Calculated properties

DFT (PBEsol) run on O at the (11-21)[1-100] symmetric tilt grain boundary in hcp Ru, 1.19 solute atoms per nm² (remark: the same calculation in r2SCAN missed its lab check) finished: segregation energy from its most stable site in bulk Ru (negative if bound) (most stable site) = -0.64 eV